Calculated properties

harmonic transition-state theory on RPBE//rev-vdW-DF2 predicts that the reaction CH3CH2OH* → CH2CH2OH* + H* on Rh(111) precovered with 2.5 Me-amd per nm² (1.57 nm² cell, Me-amd: N,N'-dimethylacetamidinate) (remark: the reactant is unbound in this method, so this means little) has a log10 of the forward rate constant in s⁻¹ (200 °C) of 1.8, a log10 of the forward rate constant in s⁻¹ (300 °C) of 3.6 and a log10 of the forward rate constant in s⁻¹ (400 °C) of 4.9. harmonic transition-state theory on optB88-vdW//rev-vdW-DF2 gives the reaction CHCCH* → CHC* + CH* on Ir(100) (remark: the same calculation in rev-vdW-DF2 missed its lab check on barriers) a log10 of the forward rate constant in s⁻¹ (200 °C) of 2.3, a log10 of the forward rate constant in s⁻¹ (300 °C) of 4.2, a log10 of the forward rate constant in s⁻¹ (400 °C) of 5.5 and a log10 of the backward rate constant in s⁻¹ (300 °C, per site at unit coverages) of -2.8. harmonic transition-state theory on rev-vdW-DF2 predicts that the reaction Mo(Cp)* + H* → Mo* + CpH* on Mo(110) (remark: this method missed its lab check on barriers; an adsorbate's ring lies on the surface, and has nearly left its metal; the saddle is only one stage's, and another may be higher; the barrier may be far too high, as the path may not begin at the reactant's lowest pose; DFT didn't follow the whole path) has a log10 of the forward rate constant in s⁻¹ (200 °C, per site at unit coverages) of 2.1, a log10 of the forward rate constant in s⁻¹ (300 °C, per site at unit coverages) of 3.9 and a log10 of the forward rate constant in s⁻¹ (400 °C, per site at unit coverages) of 5.2. harmonic transition-state theory on RPBE//rev-vdW-DF2 gives the decomposition of surface-bound CH₃OH to surface-bound CH₂OH and H on Ru(0001) with 5.9 coadsorbed CO per nm² (slab area 1.02 × 10⁻¹⁴ cm² per cell) a log10 of the forward rate constant in s⁻¹ (200 °C) of 2.8, a log10 of the forward rate constant in s⁻¹ (300 °C) of 4.4, a log10 of the forward rate constant in s⁻¹ (400 °C) of 5.6 and a log10 of the backward rate constant in s⁻¹ (300 °C, per site at unit coverages) of 6.9.